DFT results

Q: What does transition-state theory on r²SCAN+rVV10 (no better than guessing on published processes) give for the initial uptake of (cyclopentadienyl)tris(dimethylamido)hafnium after the inhibitor pyridine (100 Pa; a full layer wherever it stays) on bare Cu(111) surface relative to amorphous SiO2 with 4.1 OH nm⁻² (precursor partial pressure 10 Pa) (remark: this method missed its lab check on sticking probabilities; first steps on ideal surfaces, not a film's selectivity; one patch of a glass that a learned potential made; the slab has a lower form; this approach missed its lab check on selectivity; uptake on Cu(111) is rough)?
A: The log10 uptake rate on Cu(111) minus log10 uptake rate on SiO2 at 150 °C is -29.9, the log10 uptake rate on Cu(111) minus log10 uptake rate on SiO2 at 250 °C is -25.4 and the log10 uptake rate on Cu(111) minus log10 uptake rate on SiO2 at 350 °C is -0.8.